- K2TiSb2S6 (C2/m): r²SCAN+rVV10 shifted to the HSE06 gap refractive index at 589 nm (along a) 1.46, refractive index at 589 nm (along b) 1.46, refractive index at 589 nm (perpendicular to the ab plane) 2.64
- F8NaScSn2 (No. 2): r²SCAN+rVV10 electron mass (at 17° from the normal to the ac plane) 0.56 m_e, electron mass (at 14° from the normal to the bc plane) 0.96 m_e, electron mass (at 8° from c) 1.5 m_e
- Br2F11K (No. 140): r2SCAN calculated least direct gap 3.54 eV
- La3AgIn12 (P4/mmm): r2SCAN width of hyperbolic range 0.00 eV, mean interband ε2 from 800 to 2500 nm 63